[PBE] monoclinic Sn2HfN4 (space group Pm): mean distance from the Hf site to its 4 nearest neighbours = 2.062 Å
[PBEsol] monoclinic GeHf2N4 (space group Pm): mean distance from the Hf site to its 4 nearest neighbours = 2.043 Å
[PBE] Pb2ZrHfO6 (space group Cm): mean distance from the Hf site to its 4 nearest neighbours = 2.070 Å
[r2SCAN] monoclinic Hf3Ge2SiN8 (space group Pm): mean distance from the Hf site to its 4 nearest neighbours = 2.030 Å